non-crystalline SiO2 with 4.1 surface OH groups per square nanometer, reaction O-H* + Ru(dmbd)(CO)3 → O-Ru(CO)3(dmbd·H)* (Ru(dmbd)(CO)3 = tricarbonyl(2,3-dimethylbutadiene)ruthenium) at a full inhibitor layer of (dimethylamino)trimethylsilane (bound by SiMe3(NMe2) + H* → SiC3H9* + C2H7N; 2.8 per nm²), 10 Pa gas pressure, 1.45 nm² cell by transition-state theory on optB88-vdW//r²SCAN+rVV10 (remark: not checked against measurements; a higher saddle may lie on the way; one patch of a glass that a learned potential made; the slab has a lower form; with estimated vibrations) => lg(r_net / s⁻¹) per site, competing pathways excluded, T = 150 °C -38.2, lg(r_net / s⁻¹) per site, competing pathways excluded, T = 250 °C -31.6, lg(r_net / s⁻¹) per site, competing pathways excluded, T = 350 °C -27.1